| Crystal | Symmetry | Case | Method | Remark | Result |
|---|---|---|---|---|---|
| Ir2Rh | No. 139 | - | MACE-MPA-0 (machine-learned potential) | - | E_form 0.0 eV/atom |
| YScSe2 | No. 160 | - | r2SCAN+SOC | doubtful: it includes the strain energy of another functional's geometry | E_form -1.9 eV/atom |
| Ba2ThAg2Se5 | No. 12 | - | MS1 | - | electron band mass 0.55 m_e |
| Sc2PBi | No. 194 | As-for-Bi substitution (As_Bi), 1 out of 8 | HSE06 hybrid DFT | - | substitution energy -1.3 eV |
| Y2Pt4InAl | - | (10-10) surface slab, around 8 angstroms thick, outermost platinum swapped out for silver | HSE06 hybrid DFT | - | theoretical band gap 0.0 eV |
| U2MoWN8 | No. 139 | - | r2SCAN meta-GGA | doubtful | E_form -0.5 eV/atom |
| Ti5Sb3 | - | (101) film, about 7 Å thick, with Zr for the outermost Ti | r2SCAN meta-GGA | - | near-Fermi-level density of states (DOS, window half-width ≈ 0.2 eV) 0.918 states/eV per atom |
| In4PAs3 | No. 8 | - | r2SCAN meta-GGA | - | minimum nearest-neighbour distance 2.564 angstrom |
| Cd2Hg2Se3Te | No. 1 | neutral Se vacancy defect (Vac_Se) (site 3 of 3), pure-element reservoirs, 32-atom supercell | DFT (PBEsol) | - | defect formation enthalpy ΔHf 1.5 eV |
| MoMn2B4 | No. 71 | neutral B-on-Mn antisite defect (B_Mn), 35 atoms per supercell | DFT (PBEsol) | - | near-Fermi-level density of states (DOS, window half-width ≈ 0.4 eV) 0.431 states/eV per atom; spin polarization ratio near the Fermi energy -19.70 %; total spin magnetic moment of the cell 12.41 Bohr magnetons; highest spin magnetic moment among all atomic sites 1.679 Bohr magnetons |
| SrThCl6 | R-3 | - | r2SCAN meta-GGA | doubtful | hole eff. mass (directional harmonic avg.) 3.725 m_e |
| Ba2Pd6GeAs | R-3m | neutral As-on-Pd antisite, 30-atom cell, from the pure elements | HSE06 hybrid DFT | doubtful: it includes the strain energy of another functional's geometry | defect formation enthalpy ΔHf 0.9 eV |
| Mg2Rh5B2Ge | No. 127 | - | r2SCAN meta-GGA | - | near-Fermi-level density of states (DOS, window half-width ≈ 0.4 eV) 0.210 states/eV per atom |
| VCr2Mn3 | P4/mmm | - | BEEF-vdW | doubtful: it includes the strain energy of another functional's geometry | E_form 0.0 eV/atom |
| YNiAl5 | No. 123 | - | MS-PBEl | - | E_form -0.5 eV/atom |
| ScCu5 | F-43m | neutral Sc vacancy, 48-atom cell, Cu-rich | vdW-DF3-opt1 | doubtful: it includes the strain energy of another functional's geometry | defect formation enthalpy ΔHf 2.4 eV |
| AuInBi(10-10) surface | No. 186 | 7.8 Å thick layer | HSE12s | - | near-Fermi-level density of states (DOS, window half-width ≈ 0.2 eV) 0.376 states/eV per atom |
| Rh5Ga2Ge | Pbam | neutral Ge-on-Ga antisite, 32-atom cell | r2SCAN meta-GGA | - | near-Fermi-level density of states (DOS, window half-width ≈ 0.4 eV) 0.511 states/eV per atom |
| CaMg3O4 | No. 47 | neutral O vacancy defect (Vac_O) (site 3 of 3), pure-element reservoirs, 32-atom supercell | TPSS | doubtful: it includes the strain energy of another functional's geometry | defect formation enthalpy ΔHf 6.7 eV |
| NiF3 | - | (11-20) film, about 10 Å thick | HSE06 hybrid DFT | - | theoretical band gap 1.4 eV |
| G-phase Ti6Ni7Al16 | - | - | PBEsol+DMFT | - | long-time d-shell moment in the paramagnet (maximum over sites) 0.130 Bohr magnetons; instantaneous d-shell moment (maximum over sites) 1.654 Bohr magnetons |
| CsBF4 | No. 62 | Rb-for-Cs substitution (Rb_Cs), 1 out of 4 | r2SCAN+rVV10 | - | substitution energy 0.1 eV |
| KTe3O6F | R-3, #148 | Rb-for-K substitution, site fraction 1/4 | PET-OMat-S+D3(BJ) (machine-learned potential) | - | substitution energy 0.1 eV |
| BaMgAgGe2(100) surface | No. 119 | 6.8 Å thick layer | DFT (PBEsol) | - | work function φ 3.6 eV |
| Mg3ZrCu4 | R-3m | Ti substituting for Zr, 1 in 4 | HSE06 hybrid DFT | - | near-Fermi-level density of states (DOS, window half-width ≈ 0.4 eV) 0.357 states/eV per atom |
| In6N5As | No. 8 | neutral In vacancy defect (Vac_In) (site 3 of 4), pure-element reservoirs, 36-atom supercell | MACE-MPA-0 (machine-learned potential) | doubtful: a label or description may not fit the structure that was computed | defect formation enthalpy ΔHf 1.9 eV |
| SiSe2 | No. 14 | - | r2SCAN+D3(BJ) | - | lattice parameter along the a axis 6.319 angstrom; unit cell dimension b 16.97 angstrom; c-axis length 6.176 angstrom |
| ZrCo2Al | Fm-3m | (110) surface, 8.5 Å film | DFT-LDA | - | magnetic moment 0.0 μB/atom |
| InGaAsSb | P4mm | Si substituting for As, 1 in 8 | DFT (PBEsol) | - | near-Fermi-level density of states (DOS, window half-width ≈ 0.4 eV) 0.408 states/eV per atom |
| WRu5(10-10) surface | No. 189 | 12.2 Å thick layer | DFT (PBEsol) | - | near-Fermi-level density of states (DOS, window half-width ≈ 0.2 eV) 1.110 states/eV per atom |
| Ga2Te5 | No. 87 | Lu-for-Te substitution (Lu_Te) (4-fold site), 1 out of 20 | r2SCAN meta-GGA | - | lattice parameter along the a axis 8.035 angstrom; c-axis length 6.912 angstrom; average distance from the dopant site to its 4 nearest neighbors 3.107 angstrom; change in cell volume per atom -2.701 % |
| Tl4InI5(010) surface | No. 71 | 13.7 Å thick layer | HSE06 hybrid DFT | - | average nearest-neighbor distance 3.364 angstrom; extent of the slab's atomic coordinates along the surface normal 10.55 angstrom; minimum nearest-neighbour distance 3.286 angstrom |